Formula  Space group  System  Functional  Calculated smallest valence-to-conduction band gap at the same k-point [eV]
monoclinic PtS3Se3Sn2  Cm, monoclinic  freestanding sheet, 1 ML  r2SCAN+rVV10  1.529